First-principles data

Ga2AlN3 (Cmc21) | r2SCAN | mean atomic volume: 11.0 Å³ per atom
Mn6RhGa (P4/mmm) | r2SCAN | mean atomic volume: 14.3 Å³ per atom